Calculated properties

Compound  Space group  System  Functional  Result
Zn3InGe4O12  R3  -  r2SCAN  polarization contrast in reflectance at 633 nm 0 points; mean interband contribution to Im ε between 800 and 2500 nm 2.9; average C_abs/V of a small sphere in water (λ = 700–1350 nm) 20.0 μm² per μm³; average C_abs/V of a small sphere in water (λ = 400–700 nm) 2.7 μm² per μm³
TaSn₃Zn₄N₈  No. 8  wavelength: 633, thickness: 10  r2SCAN  polarization contrast in reflectance at 633 nm 3 points
Bi₄AgBa₃O₁₂  No. 229  -  r2SCAN  polarization contrast in reflectance at 633 nm 0 points; mean interband contribution to Im ε between 800 and 2500 nm 0.7; average C_abs/V of a small sphere in water (λ = 700–1350 nm) 42.1 μm² per μm³; average C_abs/V of a small sphere in water (λ = 400–700 nm) 6.1 μm² per μm³
Li₂Na₄GeSbS₂  No. 139  -  r2SCAN  polarization contrast in reflectance at 633 nm 59 points
In₄Ge₄O₁₃F  No. 216  -  r2SCAN  polarization contrast in reflectance at 633 nm 0 points; mean interband contribution to Im ε between 800 and 2500 nm 0.6; average C_abs/V of a small sphere in water (λ = 700–1350 nm) 11.7 μm² per μm³; average C_abs/V of a small sphere in water (λ = 400–700 nm) 2.0 μm² per μm³
Hf₃GaInN₃SeCl  No. 147  wavelength: 633, thickness: 10  r2SCAN+rVV10  polarization contrast in reflectance at 633 nm 45 points
In₄S₅  No. 12  -  r2SCAN+rVV10  polarization contrast in reflectance at 633 nm 13 points; redness minus yellowness (a* − b*) 25
Ag₃Rb₁₁O₅  No. 160  wavelength: 633, thickness: 10  r2SCAN  polarization contrast in reflectance at 633 nm 10 points
cubic perovskite FeSrO₃  No. 221  -  r2SCAN  polarization contrast in reflectance at 633 nm 0 points; mean interband contribution to Im ε between 800 and 2500 nm 4.2; average C_abs/V of a small sphere in water (λ = 700–1350 nm) 13.0 μm² per μm³; average C_abs/V of a small sphere in water (λ = 400–700 nm) 24.1 μm² per μm³
Ba7Bi8O24  R32  -  r2SCAN  polarization contrast in reflectance at 633 nm 0 points; mean interband contribution to Im ε between 800 and 2500 nm 10.7; average C_abs/V of a small sphere in water (λ = 700–1350 nm) 28.4 μm² per μm³; average C_abs/V of a small sphere in water (λ = 400–700 nm) 10.3 μm² per μm³
Bi₃SrBa₆F₈  No. 123  wavelength: 633, thickness: 10  PBEsol  polarization contrast in reflectance at 633 nm 11 points; average C_abs/V of a small sphere in water (λ = 400–700 nm) 2.7 μm² per μm³; average C_abs/V of a small sphere in water (λ = 700–1350 nm) 32.5 μm² per μm³; mean interband contribution to Im ε between 800 and 2500 nm 0.0
half-Heusler SnAuMg  No. 216  -  r2SCAN  polarization contrast in reflectance at 633 nm 0 points
Zr₄Hf₈CaLi₃N₁₆  No. 139  -  r2SCAN  polarization contrast in reflectance at 633 nm 6 points; mean interband contribution to Im ε between 800 and 2500 nm 0.2; average C_abs/V of a small sphere in water (λ = 700–1350 nm) 33.0 μm² per μm³; average C_abs/V of a small sphere in water (λ = 400–700 nm) 9.0 μm² per μm³
LaSr₂Ge₃O₉  No. 164  -  r2SCAN+rVV10  polarization contrast in reflectance at 633 nm 0 points; mean interband contribution to Im ε between 800 and 2500 nm 0.4; average C_abs/V of a small sphere in water (λ = 700–1350 nm) 42.7 μm² per μm³; average C_abs/V of a small sphere in water (λ = 400–700 nm) 1.9 μm² per μm³
TaTi₃O₈  No. 115  -  r2SCAN  polarization contrast in reflectance at 633 nm 9 points; mean interband contribution to Im ε between 800 and 2500 nm 3.6; average C_abs/V of a small sphere in water (λ = 700–1350 nm) 13.3 μm² per μm³; average C_abs/V of a small sphere in water (λ = 400–700 nm) 1.5 μm² per μm³
WNbO₄F₂  No. 123  -  r2SCAN  polarization contrast in reflectance at 633 nm 4 points
In₂Ge₂O₆F  No. 227  -  r2SCAN+rVV10  polarization contrast in reflectance at 633 nm 0 points; mean interband contribution to Im ε between 800 and 2500 nm 2.2; average C_abs/V of a small sphere in water (λ = 700–1350 nm) 13.7 μm² per μm³; average C_abs/V of a small sphere in water (λ = 400–700 nm) 2.8 μm² per μm³
Cu₄MgLi₇Ge₃Si  No. 160  -  r2SCAN+rVV10  polarization contrast in reflectance at 633 nm 3 points; redness minus yellowness (a* − b*) 59
Ga₄In₈Bi₄O₂₁  No. 8  wavelength: 633, thickness: 10  r2SCAN  polarization contrast in reflectance at 633 nm 10 points; average C_abs/V of a small sphere in water (λ = 400–700 nm) 14.0 μm² per μm³; average C_abs/V of a small sphere in water (λ = 700–1350 nm) 30.0 μm² per μm³; mean interband contribution to Im ε between 800 and 2500 nm 1.0
HfGaNBr  No. 59  -  r2SCAN+rVV10  polarization contrast in reflectance at 633 nm 66 points
Na4GaVO4  R-3m  wavelength: 633, thickness: 10  r2SCAN+U  polarization contrast in reflectance at 633 nm 61 points; average C_abs/V of a small sphere in water (λ = 400–700 nm) 16.3 μm² per μm³; average C_abs/V of a small sphere in water (λ = 700–1350 nm) 32.6 μm² per μm³; mean interband contribution to Im ε between 800 and 2500 nm 0.7
CsWO3  Pm-3m  -  r2SCAN  polarization contrast in reflectance at 633 nm 0 points; mean interband contribution to Im ε between 800 and 2500 nm 0.4; average C_abs/V of a small sphere in water (λ = 700–1350 nm) 46.6 μm² per μm³; average C_abs/V of a small sphere in water (λ = 400–700 nm) 7.4 μm² per μm³
YCa₂C₆  No. 12  -  r2SCAN  polarization contrast in reflectance at 633 nm 30 points; mean interband contribution to Im ε between 800 and 2500 nm 3.5; average C_abs/V of a small sphere in water (λ = 700–1350 nm) 25.4 μm² per μm³; average C_abs/V of a small sphere in water (λ = 400–700 nm) 14.3 μm² per μm³
La₂SrB₁₅H₂  No. 139  wavelength: 633, thickness: 10  PBEsol  polarization contrast in reflectance at 633 nm 2 points; average C_abs/V of a small sphere in water (λ = 400–700 nm) 8.7 μm² per μm³; average C_abs/V of a small sphere in water (λ = 700–1350 nm) 20.8 μm² per μm³; mean interband contribution to Im ε between 800 and 2500 nm 13.7
K2Ta2O5  P42/mmc  -  r2SCAN  polarization contrast in reflectance at 633 nm 59 points; mean interband contribution to Im ε between 800 and 2500 nm 2.7; average C_abs/V of a small sphere in water (λ = 700–1350 nm) 34.3 μm² per μm³; average C_abs/V of a small sphere in water (λ = 400–700 nm) 8.3 μm² per μm³
Li5MgHf18N24  P-3m1  -  r2SCAN  polarization contrast in reflectance at 633 nm 3 points; mean interband contribution to Im ε between 800 and 2500 nm 0.3; average C_abs/V of a small sphere in water (λ = 700–1350 nm) 36.7 μm² per μm³; average C_abs/V of a small sphere in water (λ = 400–700 nm) 8.7 μm² per μm³
Th₄Nd₃N₇  No. 146  -  r2SCAN  polarization contrast in reflectance at 633 nm 7 points; redness minus yellowness (a* − b*) 53
CaLiO  No. 129  -  r2SCAN  polarization contrast in reflectance at 633 nm 22 points; redness minus yellowness (a* − b*) 24
Sn₄Pd₅Mg₄  No. 215  wavelength: 633, thickness: 10  PBEsol  polarization contrast in reflectance at 633 nm 0 points
Nb₂InBaO₆  No. 225  wavelength: 633, thickness: 10  r2SCAN  polarization contrast in reflectance at 633 nm 0 points
Zr₂Sc₃Na₃O₆N₂  No. 166  -  r2SCAN+rVV10  polarization contrast in reflectance at 633 nm 21 points
InHgO₂  No. 166  -  r2SCAN  polarization contrast in reflectance at 633 nm 16 points; redness minus yellowness (a* − b*) 9.0